Q: What does PBEsol ΔSCF on r2SCAN+rVV10 geometries give for a C atom (in C4H14N3Zr; bonded to 3 H and N; one of 4 alike) of the adsorbed product of the step O-Zr(NMe2)3* + NH3 → O-Zr(NH2)(NMe2)2* + HNMe2 (earlier: Zr(NMe2)4 binds at O-H and loses NMe2 as HNMe2) on α-cristobalite SiO2(101) with 4.9 Q³ silanols/nm² (coverage 0.61 per nm²) (remark: not checked against measurements; the product may have lower forms)?
A: The carbon 1s core-level binding-energy shift relative to gas-phase TDMAZ C bonded to 3 H and N, averaged over 8 atoms is -0.13 eV.